{"formula": "ZrIrAs(100) surface", "sg": "Imm2", "case": "d_slab = 8.3 Å", "xc": "mBEEF", "work function [eV]": 4.4}
{"formula": "Ga3Al4PAs6", "sg": "Cm", "case": "gallium-site germanium (Ge_Ga) (next to 2 As and 2 P), 1 out of 6", "xc": "DFT-r2SCAN", "lattice constant a [Å]": 13.23, "lattice constant b [Å]": 4.029, "lattice constant c [Å]": 11.92, "mean distance from the doped site to its 4 nearest neighbours [Å]": 2.478, "change in volume per atom [%]": 0.565}
{"formula": "Mg4SeTe3", "sg": "R3m", "case": "selenium-site bismuth (Bi_Se), 1 out of 4", "xc": "DFT-PBEsol", "net spin moment of the cell [μB]": 1.001, "largest spin moment on one atom [μB]": 0.290}
{"formula": "tantalum disilicide", "sg": "P3_212", "case": "silicon-site iridium (Ir_Si), 1 out of 18", "xc": "DFT-HSE06", "density of states within about 0.4 eV of the Fermi level [states/eV per atom]": 0.275}
{"formula": "AlB2-type tantalum diboride", "case": "boron-site bromine (Br_B), 1 out of 16", "xc": "DFT-PBEsol", "substitution energy [eV]": 8.7}
{"formula": "Ta2V3W", "sg": "R-3m", "xc": "LDA+U", "remark": "doubtful: the average over energy may be far from the value at the Fermi level itself, and can even change the other way", "density of states within about 0.4 eV of the Fermi level [states/eV per atom]": 0.763}
{"formula": "magnesium sesquicarbide(001) surface", "sg": "Pnnm", "case": "d_slab = 3.7 Å", "xc": "MS-PBEl", "surface energy [J/m²]": 0.9}
{"formula": "indium tantalate", "sg": "Cmmm", "case": "neutral vacant tantalum site (Va_Ta), 24-atom supercell", "xc": "DFT-r2SCAN", "net spin moment of the cell [μB]": 5, "largest spin moment on one atom [μB]": 0.851}
{"formula": "Ca2RhN2(001) surface", "sg": "I4/mmm", "case": "d_slab = 12.2 Å", "xc": "DFT-r2SCAN", "mean distance to the nearest neighbour [Å]": 2.107, "distance between the film's outermost nuclei [Å]": 9.863, "shortest distance between two atoms [Å]": 1.853}
{"formula": "CsCl-type RhIn", "sg": "Pm-3m", "case": "Si substituting for In, 12.5% Si", "xc": "SCAN+rVV10", "density of states within about 0.4 eV of the Fermi level [states/eV per atom]": 0.554}
{"formula": "ZrTaN3(100) surface", "sg": "Pnma", "case": "d_slab = 5.7 Å", "xc": "DFT-PBEsol", "surface energy [J/m²]": 1.3}
{"formula": "cobalt yellow (K3CoN6O12)", "case": "neutral interstitial hydrogen (H_i), relative to the pure elements, supercell of 44 atoms", "xc": "DFT (LDA)", "remark": "doubtful: it includes the strain energy of another functional's geometry", "formation energy [eV]": 0.2}
{"formula": "Hf3RhPd2Al3(10-10) surface", "sg": "P-62m", "case": "d_slab = 6.2 Å", "xc": "DFT-PBEsol", "density of states within about 0.2 eV of the Fermi level [states/eV per atom]": 1.089}
{"formula": "CaC2-type yttrium dicarbide", "case": "yttrium-site niobium (Nb_Y), 1 out of 8", "xc": "DFT-PBEsol", "substitution energy [eV]": 2.3}
{"formula": "NiGe4", "sg": "P4/nbm", "case": "(001) surface, 10.4 Å film", "xc": "DFT-PBEsol", "computed band gap [eV]": 0.0}
{"formula": "MgPtIn", "sg": "I4mm", "case": "(110) surface, 14.7 Å film", "xc": "rev-vdW-DF2", "work function [eV]": 4.4}
{"formula": "PbTe3(100) surface", "sg": "P4/nmm", "case": "d_slab = 11.2 Å", "xc": "DFT-PBEsol", "work function [eV]": 4.3}
{"formula": "ScV2AlO6", "sg": "R3", "xc": "r2SCAN+rVV10", "remark": "doubtful: the run may have ended in a false, metastable or unconverged electronic or spin state", "density of states within about 0.4 eV of the Fermi level [states/eV per atom]": 0.387, "largest spin moment on one atom [μB]": 1.674}
{"formula": "K3Na3Cd3Sn2PbS12", "sg": "C2", "xc": "DFT-HSE06", "remark": "doubtful: it includes the strain energy of another functional's geometry", "energy of mixing from KNaCdSnS4 and KNaCdPbS4 in the I-4 structure [meV/atom]": 0.159}
{"formula": "Pt4Cd3Al", "sg": "Fmmm", "xc": "r2SCAN+SOC", "density of states within about 0.4 eV of the Fermi level [states/eV per atom]": 0.245}
{"formula": "Mn5Fe", "sg": "P-6m2", "xc": "PET-OMat-S (machine-learned potential)", "transverse speed of sound in a polycrystal [km/s]": 3.614, "elastic Debye temperature [K]": 537.0}
{"formula": "MgCd2ZnS4", "sg": "R3m", "case": "(11-20) surface, 8.0 Å film", "xc": "GAM", "ionization energy [eV]": 6.2}
{"formula": "Hf2Ir6B", "sg": "Fm-3m", "xc": "MACE-MPA-0 (machine-learned potential)", "formation energy [eV per atom]": -0.9}
{"formula": "TiV7O16", "sg": "P1", "xc": "HSE12s", "electron effective mass [electron masses]": 1.20}